Computed values

## GaSiO3 (space group I4_1/a)
r²SCAN with the gap of HSE06, with independent particles results
maximum principal index of refraction at λ = 532 nm: 1.72

## Cd3Li8 (space group R-3m)
r²SCAN with the coupling to phonons results
Sommerfeld constant from r2SCAN with any spin-orbit coupling correction included: 17.57 mJ/(mol K²)